DFT results

Crystal  Symmetry  System  Method  Remark  Density of states within about 0.2 eV of the Fermi level [states/eV per atom]
LaZrPd$_{2}$  -  thin (110)-oriented layer, approximately 7 Å thick, indexed in the ordered unit cell, with Lu on the outermost La sites  BLYP  doubtful  0.846
La3Pt2In3  P-62m  -  hybrid DFT (HSE06)  -  0.575